DFT results

NaScS2 (R-3m), (11-20) surface, 5.6 Å film by DFT (r2SCAN) -> electron affinity 3.29 eV